Computed values

compound & space group & system & observed & method & result \\
\hline
monoclinic fluorosilane & P21/c & - & - & revPBE+D3 & calculated density 1.27 g/cm3 \\
rhombohedral Cr3B2O8 & R-3m & - & - & PBE & calculated density 4.67 g/cm3; energy above the convex hull of competing phases 163 meV/atom; cohesion energy 5.78 eV atom⁻¹; density of states at the Fermi level 0.41 per eV per atom \\
orthorhombic CrFe2SnGe2 & Amm2 & - & - & r2SCAN & calculated density 7.31 g/cm3; energy above the convex hull of competing phases 104 meV/atom; cohesion energy 3.91 eV atom⁻¹; density of states at the Fermi level 0.39 per eV per atom \\
monoclinic Li2PtS3 & C2/m & - & - & PBE & calculated density 5.03 g/cm3; energy above the convex hull of competing phases 62 meV/atom; cohesion energy 3.79 eV atom⁻¹ \\
trigonal Ba3NiRuSbO9 & P-3m1 & - & - & r2SCAN+U & calculated density 6.66 g/cm3; energy above the convex hull of competing phases -1 meV/atom \\
hexagonal Zr5GaSb3 & P63/mcm & - & - & r2SCAN & calculated density 7.78 g/cm3; cohesion energy 5.20 eV atom⁻¹; density of states at the Fermi level 0.38 per eV per atom \\
cubic quadruple perovskite SrMn7O12 & - & - & - & r2SCAN & calculated density 5.45 g/cm3; energy above the convex hull of competing phases -14 meV/atom; cohesion energy 5.15 eV atom⁻¹; density of states at the Fermi level 0.13 per eV per atom \\
hexagonal NaSnN & P63mc & - & - & r2SCAN+rVV10 & calculated density 5.01 g/cm3; energy above the convex hull of competing phases -24 meV/atom; cohesion energy 3.36 eV atom⁻¹ \\
orthorhombic Ca3As4 & Pbam & - & - & r2SCAN & calculated density 4.07 g/cm3; energy above the convex hull of competing phases 72 meV/atom; cohesion energy 3.57 eV atom⁻¹; density of states at the Fermi level 0.15 per eV per atom \\
tetragonal Mn2RhAl & I4/mmm & - & - & r2SCAN & calculated density 7.10 g/cm3; cohesion energy 4.34 eV atom⁻¹; density of states at the Fermi level 0.532 per eV per atom \\
LiVO2 & Cm & no spin & LiVO2 (R-3m): density = 4.4 g/cm³ & r2SCAN+U & calculated density 4.44 g/cm3 \\
LiMnF3 & P-1 & - & - & r2SCAN & calculated density 3.48 g/cm3; energy above the convex hull of competing phases 36 meV/atom; cohesion energy 4.46 eV atom⁻¹ \\
orthorhombic NiReO4 & Cmmm & - & - & PBE & calculated density 8.16 g/cm3; energy above the convex hull of competing phases 118 meV/atom; cohesion energy 5.46 eV atom⁻¹; density of states at the Fermi level 0.09 per eV per atom \\
Cr2MnFe2B2 & Cmmm & - & - & r2SCAN & calculated density 6.96 g/cm3; energy above the convex hull of competing phases 111 meV/atom; cohesion energy 4.70 eV atom⁻¹; density of states at the Fermi level 0.47 per eV per atom \\
monoclinic VBrCl2 & C2/m & - & - & PBE & calculated density 2.80 g/cm3; energy above the convex hull of competing phases 1 meV/atom; cohesion energy 3.57 eV atom⁻¹; density of states at the Fermi level 0.65 per eV per atom \\
monoclinic MgFe(SO4)2 & C2/m & - & - & r2SCAN+U & calculated density 3.33 g/cm3; energy above the convex hull of competing phases -3 meV/atom \\
cubic Tl(PF6)Ar2 & Fm-3m & - & - & r2SCAN & calculated density 3.84 g/cm3; energy above the convex hull of competing phases 28 meV/atom; cohesion energy 3.22 eV atom⁻¹ \\
hexagonal Li4YCl5 & P63/mmc & - & - & r2SCAN & calculated density 2.73 g/cm3; energy above the convex hull of competing phases 66 meV/atom; cohesion energy 3.64 eV atom⁻¹ \\
CsLi3Hg2S4 & Cmme & - & - & r2SCAN+rVV10 & calculated density 4.66 g/cm3; energy above the convex hull of competing phases 42 meV/atom; cohesion energy 2.94 eV atom⁻¹ \\
tetragonal Ba2BiCoO6 & P42/mnm & - & - & r2SCAN+U & calculated density 7.54 g/cm3; energy above the convex hull of competing phases 20 meV/atom \\
orthorhombic TmNiBe2 & Cmcm & - & - & PBE & calculated density 7.22 g/cm3; energy above the convex hull of competing phases 88 meV/atom; density of states at the Fermi level 0.58 per eV per atom \\
triclinic LiMnRe3O12 & P1 & - & - & r2SCAN+U & calculated density 3.73 g/cm3 \\
monoclinic OsSbO4 & C2/c & - & - & r2SCAN & calculated density 8.34 g/cm3; cohesion energy 4.92 eV atom⁻¹ \\
monoclinic MnCr2O6 & P21/c & - & - & r2SCAN+U & calculated density 5.00 g/cm3; energy above the convex hull of competing phases 9 meV/atom; density of states at the Fermi level 0.14 per eV per atom \\
alpha-nickel(II) sulfide & P63/mmc & - & density = 5.5 g/cm³ (NiAs type); NiS (phase not stated): cohesive energy = 797 kJ/mol, or 4.13 eV per atom (heats of formation) & r2SCAN+rVV10 & calculated density 5.43 g/cm3; energy above the convex hull of competing phases -26 meV/atom; cohesion energy 4.50 eV atom⁻¹ \\
monoclinic K3LuI6 & C2 & - & - & r2SCAN+rVV10 & calculated density 3.80 g/cm3; energy above the convex hull of competing phases 39 meV/atom; cohesion energy 3.20 eV atom⁻¹ \\
orthorhombic bismuth sulfobromide & Pnma & - & - & PBE & calculated density 5.54 g/cm3; energy above the convex hull of competing phases -10 meV/atom; cohesion energy 2.88 eV atom⁻¹ \\
triclinic NbWI2Cl4 & P-1 & - & - & r2SCAN+U+rVV10 & calculated density 4.71 g/cm3; energy above the convex hull of competing phases 105 meV/atom \\
rhombohedral NaInS2 & R-3m & - & - & PBE & calculated density 3.88 g/cm3; energy above the convex hull of competing phases 2 meV/atom; cohesion energy 3.26 eV atom⁻¹ \\
monoclinic Ag3Ta5S12 & Cm & - & - & r2SCAN & calculated density 6.43 g/cm3; energy above the convex hull of competing phases 47 meV/atom; cohesion energy 5.09 eV atom⁻¹; density of states at the Fermi level 0.22 per eV per atom \\
cubic cesium auride & F-43m & - & CsAu (CsCl type, Pm-3m): density = 7.065 g/cm³ & PBE & calculated density 3.90 g/cm3; energy above the convex hull of competing phases 96 meV/atom; cohesion energy 2.11 eV atom⁻¹ \\
rhombohedral BaAl2O(BO3)2 & R32 & - & - & r2SCAN & calculated density 3.02 g/cm3; energy above the convex hull of competing phases 16 meV/atom; cohesion energy 6.52 eV atom⁻¹ \\